Simulation summary

[the learned potential PET-MAD (on structures that it relaxed and DFT didn't)] 2H-BaNiO₃ (P6₃/mmc), ion: Ba, by: vacancy: migration barrier for Ba by vacancies, by a learned potential = 2.84 eV, migration barrier for Ba by vacancies in all three directions, by a learned potential = 2.84 eV